We ran r2SCAN+U on Cu2TiV3(PO4)6 in P1, #1 and found that its Cu 3d contribution to N(E_F) in states per eV per Cu atom is 1.51, its Ti 3d contribution to N(E_F) in states per eV per Ti atom is 0.028, its V 3d contribution to N(E_F) in states per eV per V atom is 0.68, its P 3p contribution to N(E_F) in states per eV per P atom is 0.012 and its O 2p contribution to N(E_F) in states per eV per O atom is 0.046.

We ran r2SCAN meta-GGA on KGd(CO3)2 in C2/c, #15 and found that its pressure derivative of the band gap is 67.1 meV/GPa, its calculated band gap volume deformation potential is -3.52 eV, its calculated change in the smallest direct energy gap per unit volumetric strain is -3.64 eV, its logarithmic volume derivative of the magnetic moment is 0.01 and its hydrostatic bulk modulus is 52.4 GPa.